First-principles data

monoclinic In32Te31SeS16 (space group Cm) by HSEsol -> calculated band gap 1.80 eV
monoclinic Ag8Cd3Ge4TaTe12Se4 (space group Cm) by r2SCAN+rVV10 -> volume 30.4 Å³/atom
cubic zirconium aluminum carbide (Zr7AlC8) (space group Fm-3m), non-spin-polarized by DFT-r2SCAN -> formation energy -0.74 eV/atom
(0001) hexagonal Pd-In-Ga compound Pd3InGa2 surface (space group P6/mmm) by RPBE -> adsorption energy of H by RPBE -0.081 eV, adsorption energy of CO by RPBE -0.25 eV, adsorption energy of H less that of CO by RPBE 0.17 eV